Simulation summary

RhTaO4 in P-421m; r²SCAN; electronic part of the relative permittivity (ε<sub>el</sub>) 7.59
CoRhAl<sub>2</sub> in No. 225; PBEsol; electrical resistivity at 300 K 4.4 uOhm cm
Heusler Rh2MnGe in Fm-3m; r²SCAN; density 10.07 g/cm^3; E<sub>compound</sub> − E<sub>competing</sub> phases -15 meV atom⁻¹; cohesive energy per atom 5.08 eV atom⁻¹; Fermi-level density of states 0.28 per eV per atom
rhombohedral Ba<sub>2</sub>BiSbO<sub>6</sub>; r²SCAN; density 7.41 g/cm^3; E<sub>compound</sub> − E<sub>competing</sub> phases -50 meV atom⁻¹; cohesive energy per atom 4.83 eV atom⁻¹
CsMgInSb2 in I-4m2; r2SCAN+rVV10; atomic volume 34.5 Å³/atom
BiAlF<sub>6</sub> in No. 148; r2SCAN+rVV10; density 5.52 g/cm^3; E<sub>compound</sub> − E<sub>competing</sub> phases 66 meV atom⁻¹; cohesive energy per atom 4.67 eV atom⁻¹
Li<sub>3</sub>CuBr<sub>3</sub>Cl in No. 156; r2SCAN, at 0 K, by one route; P<sub>s</sub> 27.3 μC/cm²
KTlCl<sub>2</sub> in No. 123; r²SCAN; ε<sub>elec</sub> from r2SCAN 3.60
Ra<sub>2</sub>BaI<sub>3</sub>F<sub>3</sub> in No. 67; r²SCAN (remark: without LO-TO splitting); highest phonon wavenumber at q = 0 (without LO–TO splitting) 248 1/cm
RaGa<sub>2</sub> in No. 191; r²SCAN; electrical resistivity at 300 K 100.2 uOhm cm
LaIBr<sub>2</sub> in No. 11; r2SCAN+rVV10; ΔH<sub>f</sub> -2.12 eV atom⁻¹
CaIrH<sub>6</sub> in No. 160; r²SCAN (remark: the magnetic order is undecided); maximum local magnetic moment 0.21 Bohr magnetons; spontaneous magnetization 0.13 T; absolute DOS spin polarization at E<sub>F</sub> 100 %